First-principles data

| crystal | symmetry | theory | formation energy [eV per atom] | measured |
|---|---|---|---|---|
| GeTeSe | P21/m | vdW-DF3-opt2 | -0.10 | - |
| monoclinic MnSb2Se5 | Cc | r2SCAN+rVV10 | -0.36 | - |
| orthorhombic Ca5GeP2 | Pnma | r²SCAN | -1.08 | - |
| orthorhombic InGeSi | Cmcm | r²SCAN | 0.03 | - |
| orthorhombic AlHfVO6 | Pna21 | r2SCAN+rVV10 | -3.21 | - |
| monoclinic Ni2Sb2Se5 | C2/m | r2SCAN+rVV10 | -0.29 | - |
| orthorhombic In2AlN2 | Cmc21 | r²SCAN | -0.65 | - |
| monoclinic Sc2Ag3Ge3 | Pm | r²SCAN | -0.40 | - |
| triclinic Be2Nb2O7 | P-1 | GGA-PBEsol | -2.71 | - |
| monoclinic BiPtAlSe4 | C2/m | r2SCAN+rVV10 | -0.52 | - |
| monoclinic Ca3LaAlAs4 | P21/c | r²SCAN | -1.37 | - |
| rhombohedral silver gallium sulfide (AgGaS2) | R-3m | GGA-PBEsol | -0.38 | AgGaS2 (I-42d): formation enthalpy -302.8 kJ/mol (298 K, EMF) |